Calculated properties

| compound | system | method | remark | result |
|---|---|---|---|---|
| the reaction Al(N(CH3)2)2Cl* → Al(N(CH3)2)2* + Cl* on Al/Ir-terminated IrAl(110) | - | harmonic transition-state theory on optB88-vdW//rev-vdW-DF2 | the same calculation in rev-vdW-DF2 missed its lab check on barriers | log10(k$_{f}$/s⁻¹) at 200 °C 5.5; log10(k$_{f}$/s⁻¹) at 300 °C 6.9; log10(k$_{f}$/s⁻¹) at 400 °C 7.8; log10 k$_{b}$ (s⁻¹ per site, unit coverages) at 300 °C 9.3; log10 of the reactive sticking probability at 300 °C 0.0 |
| reaction Ru(CH2CHCHCH2)(PhEt)* → Ru(CH2CHCHCH)(PhEt)* + H* on Ru(0001) precovered with 1.3 PhEt per nm² | 1.59 nm² cell, PhEt: ethylbenzene | harmonic transition-state theory on RPBE//rev-vdW-DF2 | may be too fast, as any rise to the separated fragments isn't counted; the reactant is unbound in this method, so this means little | log10(k$_{f}$/s⁻¹) at 200 °C 7.5; log10(k$_{f}$/s⁻¹) at 300 °C 8.4; log10(k$_{f}$/s⁻¹) at 400 °C 9.0 |
| breakdown of CCHCC already adsorbed on Al/Co-terminated CoAl(110) into CHC* and C2* | - | harmonic transition-state theory on optB88-vdW//rev-vdW-DF2 | the same calculation in rev-vdW-DF2 missed its lab check on barriers | log10(k$_{f}$/s⁻¹) at 200 °C -0.2; log10(k$_{f}$/s⁻¹) at 300 °C 2.0; log10(k$_{f}$/s⁻¹) at 400 °C 3.6 |
| the reaction SiI2CH3* → SiICH3* + I* on Si-terminated NbSi2(10-12) | - | harmonic transition-state theory on rev-vdW-DF2 | this method missed its lab check on barriers | log10(k$_{f}$/s⁻¹) at 200 °C 11.6; log10(k$_{f}$/s⁻¹) at 300 °C 11.8; log10(k$_{f}$/s⁻¹) at 400 °C 11.9; log10 k$_{b}$ (s⁻¹ per site, unit coverages) at 300 °C 6.9 |
| reaction Al(CH3)2Cl* → Al(CH3)2* + Cl* on Al-terminated θ-CuAl2(001) precovered with 6.8 CH3 per nm² | surface cell area 1.46 nm² | harmonic transition-state theory on RPBE//rev-vdW-DF2 | the surface itself rearranges; the layer rearranges into a higher form than its reference, and a lower one may exist; the saddle is mainly another motion than the bond's breaking; the reactant is unbound in this method, so this means little | log10(k$_{f}$/s⁻¹) at 200 °C -11.4; log10(k$_{f}$/s⁻¹) at 300 °C -7.5; log10(k$_{f}$/s⁻¹) at 400 °C -4.8 |
| reaction Ir(Me-amd)(CO)* → Ir(Me-amd)* + CO* on Si-terminated IrSi(011) (axes b < a < c) | Me-amd: N,N'-dimethylacetamidinate | harmonic transition-state theory on rev-vdW-DF2 | this method missed its lab check on barriers | log10(k$_{f}$/s⁻¹) at 200 °C -0.4; log10(k$_{f}$/s⁻¹) at 300 °C 1.9; log10(k$_{f}$/s⁻¹) at 400 °C 3.5; log10 k$_{b}$ (s⁻¹ per site, unit coverages) at 300 °C 7.6 |
| reaction TaCp(NH)(CO)2* → TaCp(NH)(CO)* + CO* on N-terminated ε-TaN(10-11) | - | harmonic transition-state theory on RPBE//rev-vdW-DF2 | - | log10(k$_{f}$/s⁻¹) at 200 °C 8.8; log10(k$_{f}$/s⁻¹) at 300 °C 9.4; log10(k$_{f}$/s⁻¹) at 400 °C 9.9; log10 k$_{b}$ (s⁻¹ per site, unit coverages) at 300 °C 7.8 |
| chlorine transfer to the surface (SiH$_{2}$Cl$_{2}$* → SiH$_{2}$Cl* + Cl*) on Si-terminated CoSi$_{2}$(111) with an initial Si adatom density of 16.1 nm⁻² | surface cell area 1.12 nm² | harmonic transition-state theory on r2SCAN+rVV10//rev-vdW-DF2 | the same calculation in rev-vdW-DF2 missed its lab check on clean surfaces' barriers | log10(k$_{f}$/s⁻¹) at 200 °C 3.9; log10(k$_{f}$/s⁻¹) at 300 °C 5.3; log10(k$_{f}$/s⁻¹) at 400 °C 6.3; log10 k$_{b}$ (s⁻¹ per site, unit coverages) at 300 °C -3.4; log10 of the reactive sticking probability at 300 °C -7.7 |